Calculations on a Ga atom (bonded to 5 O; 3.87 Å from the defect) at interstitial H (charge +1; as a hydroxyl; nearest metals Zn at 2.5 Å, In at 2.6 Å, Zn at 2.6 Å, In at 2.8 Å and In at 3.0 Å) in amorphous InGaZnO4 of low density (4.75 g/cm³) with LAK on r²SCAN geometries (remark: such values missed their lab check; a learned potential made the glass) yield a quadrupole coupling C_Q of ⁷¹Ga of 7.1 MHz.